Compound	Symmetry	Case	Theory	Remark	Result	expt.
GeSi2	No. 119	-3% biaxial strain in the (001) plane	DFT (LDA)	doubtful: the gap is so narrow that the bands may be crossed or inverted	calculated lowest direct bandgap 0.665 eV	-
ZnInAlS4	No. 82	on the lattice of ZnGaAlS4	DFT-HSE06	-	calculated lowest direct bandgap 3.502 eV	-
Ca6S5Se	C2/m	at 2 GPa	PBEsol+D3(BJ)	-	calculated lowest direct bandgap 2.861 eV	-
MgSO4	I-4	-1% uniaxial strain along [001]	B1WC	-	calculated lowest direct bandgap 7.449 eV; strain energy E_s 0.118 meV atom⁻¹; uniaxial stress (tension positive) -0.169 GPa	-
α-tin monosulfide	No. 62	-2.25% biaxial strain in the (001) plane, other dimensions held	CAM-B3LYP	-	calculated lowest direct bandgap 4.045 eV	unstrained SnS (orthorhombic, Pnma): smallest direct gap = 1.3 eV (approximate)
1T-platinum disulfide	-	-	DFT (LDA)	-	calculated lowest direct bandgap 0.807 eV	-
In5GaAs6	No. 21	-	DFT-HSE06	-	calculated lowest direct bandgap 0.505 eV	-
Ga4PAsSb2	No. 25	-	HISS+SOC	-	calculated lowest direct bandgap 0.874 eV	-